Computed values

formula  symmetry  method  remark  low-frequency dielectric constant
cubic Na3SbSe4  I-43m, #217  DFT (PBE)  doubtful  17.0